DFT results

formula & symmetry & theory & net spin moment [μB per atom] \\
\hline
K5V10O4F17 & Cmm2 & r2SCAN+U & 0.00 \\
PdAcGe3 & I4mm & r2SCAN & 0.00 \\